Calculations on CdHgZn$_{6}$S$_{8}$ (P3m1) with AK13 yield a directional harmonic mean hole mass ⟨1/m$_{h}$*⟩⁻¹ of 0.852 m_0. With TASK, we obtain for HfSnSSe$_{3}$ (P3m1) a directional harmonic mean hole mass ⟨1/m$_{h}$*⟩⁻¹ of 0.331 m_0. With WC, we obtain for Mg$_{2}$LaCdP$_{3}$ (P6$_{3}$/mmc) a directional harmonic mean hole mass ⟨1/m$_{h}$*⟩⁻¹ of 0.216 m_0. Calculations on SrCaW$_{2}$O$_{8}$ (I$\bar{4}$) with PBEsol (remark: doubtful) yield a directional harmonic mean hole mass ⟨1/m$_{h}$*⟩⁻¹ of 2.246 m_0. With optB88-vdW, we obtain for In4GaP5 (Imm2) a directional harmonic mean hole mass ⟨1/m$_{h}$*⟩⁻¹ of 0.141 m_0. Calculations on KLaSn$_{2}$O$_{6}$ (C2/m) with LDA (remark: doubtful) yield a directional harmonic mean hole mass ⟨1/m$_{h}$*⟩⁻¹ of 4.656 m_0. With LDA, we obtain for MgZnZrTiN$_{4}$ (P2/m) (remark: doubtful) a directional harmonic mean hole mass ⟨1/m$_{h}$*⟩⁻¹ of 0.749 m_0. Calculations on BaMg$_{2}$S$_{3}$ (P$\bar{3}$m1) with HLE17 yield a directional harmonic mean hole mass ⟨1/m$_{h}$*⟩⁻¹ of 0.646 m_0. With r2SCAN, we obtain for BaMg$_{4}$O$_{5}$ (C2/m) a directional harmonic mean hole mass ⟨1/m$_{h}$*⟩⁻¹ of 1.057 m_0. With PBEsol, we obtain for BeZnS$_{2}$ (Pmn2$_{1}$) (remark: doubtful) a directional harmonic mean hole mass ⟨1/m$_{h}$*⟩⁻¹ of 0.710 m_0. With r2SCAN, we obtain for Pb$_{4}$SnTe$_{5}$ (Immm) (remark: doubtful) a directional harmonic mean hole mass ⟨1/m$_{h}$*⟩⁻¹ of 0.097 m_0. With rVV10, we obtain for BiSc$_{3}$Se$_{6}$ (Pm) (remark: doubtful) a directional harmonic mean hole mass ⟨1/m$_{h}$*⟩⁻¹ of 1.129 m_0. Calculations on K$_{2}$YO$_{6}$Br (Fm$\bar{3}$m) with r2SCAN+D3(BJ)-ATM (remark: doubtful) yield a directional harmonic mean hole mass ⟨1/m$_{h}$*⟩⁻¹ of 1.881 m_0. Calculations on Cs$_{2}$CdSnCl$_{6}$ (Fm$\bar{3}$m) with WC yield a directional harmonic mean hole mass ⟨1/m$_{h}$*⟩⁻¹ of 0.584 m_0. Calculations on NaFeO$_{6}$Cl (P312) with TASK (remark: doubtful) yield a directional harmonic mean hole mass ⟨1/m$_{h}$*⟩⁻¹ of 2.103 m_0. With optB88-vdW, we obtain for RbNaLi$_{2}$Te$_{2}$ (P4mm) (remark: doubtful) a directional harmonic mean hole mass ⟨1/m$_{h}$*⟩⁻¹ of 0.775 m_0. With SG4, we obtain for Be$_{2}$Zn$_{2}$TeS$_{3}$ (Pm) (remark: doubtful) a directional harmonic mean hole mass ⟨1/m$_{h}$*⟩⁻¹ of 0.423 m_0. Calculations on NaTlS (P3m1) with LDA yield a directional harmonic mean hole mass ⟨1/m$_{h}$*⟩⁻¹ of 0.733 m_0. With vdW-DF-cx, we obtain for Y$_{2}$Se$_{3}$ (C2/m) a directional harmonic mean hole mass ⟨1/m$_{h}$*⟩⁻¹ of 0.502 m_0. With r2SCAN, we obtain for Lu$_{2}$Ti$_{2}$O$_{7}$ (C2/m) a directional harmonic mean hole mass ⟨1/m$_{h}$*⟩⁻¹ of 1.380 m_0. Calculations on Ga$_{2}$Al$_{2}$TeSe$_{5}$ (Cm) with HSE06+D3(BJ) yield a directional harmonic mean hole mass ⟨1/m$_{h}$*⟩⁻¹ of 0.367 m_0, a maximum zone-centre vibrational frequency of the computational cell of 347.9 cm⁻¹ and a mixing energy relative to GaAlSe$_{3}$ and GaAlTe$_{3}$ in the Cmc21 structure of 21.93 meV per atom. With rVV10, we obtain for In$_{2}$ZrF$_{6}$ (P$\bar{3}$m1) a directional harmonic mean hole mass ⟨1/m$_{h}$*⟩⁻¹ of 2.143 m_0, a Voigt–Reuss–Hill shear modulus of 8.38 GPa, an E$_{Hill}$ of 22.20 GPa, a single-crystal elastic constant C11 of 31.50 GPa and a single-crystal elastic constant C12 of 24.04 GPa. With PBEsol, we obtain for SbCrF$_{6}$ (R$\bar{3}$) (remark: doubtful) a directional harmonic mean hole mass ⟨1/m$_{h}$*⟩⁻¹ of 4.102 m_0. With PBEsol, we obtain for Mg$_{3}$ZnSi$_{4}$O$_{12}$ (C2) (remark: doubtful) a directional harmonic mean hole mass ⟨1/m$_{h}$*⟩⁻¹ of 3.664 m_0. With PBEsol, we obtain for In$_{2}$Ga$_{2}$AlN$_{5}$ (R3m) a directional harmonic mean hole mass ⟨1/m$_{h}$*⟩⁻¹ of 0.276 m_0. Calculations on Cd2PbO4 (C2/m) with r2SCAN+rVV10 (remark: doubtful) yield a directional harmonic mean hole mass ⟨1/m$_{h}$*⟩⁻¹ of 1.546 m_0. With AM05, we obtain for BaCaPI (R3m) (remark: doubtful) a directional harmonic mean hole mass ⟨1/m$_{h}$*⟩⁻¹ of 0.806 m_0. With r2SCAN+D3(BJ)-ATM, we obtain for Sc$_{2}$GaAl$_{3}$P$_{6}$ (P31m) a directional harmonic mean hole mass ⟨1/m$_{h}$*⟩⁻¹ of 3.408 m_0 and a maximum zone-centre vibrational frequency of the computational cell of 409.6 cm⁻¹. With HSE06, we obtain for NaBiF4 (I41/amd) (remark: doubtful) a directional harmonic mean hole mass ⟨1/m$_{h}$*⟩⁻¹ of 3.357 m_0. Calculations on Sr2SnS3 (C2/c) with PBEsol (remark: doubtful) yield a directional harmonic mean hole mass ⟨1/m$_{h}$*⟩⁻¹ of 0.451 m_0. Calculations on La$_{3}$O$_{4}$I (P4/mmm) with PBEsol (remark: doubtful) yield a directional harmonic mean hole mass ⟨1/m$_{h}$*⟩⁻¹ of 2.196 m_0. With PBEsol, we obtain for Cd$_{4}$SnSiO$_{8}$ (I$\bar{4}$) a directional harmonic mean hole mass ⟨1/m$_{h}$*⟩⁻¹ of 3.017 m_0, a Voigt–Reuss–Hill shear modulus of 10.28 GPa, an E$_{Hill}$ of 29.26 GPa, a single-crystal elastic constant C11 of 69.93 GPa and a single-crystal elastic constant C12 of 65.45 GPa.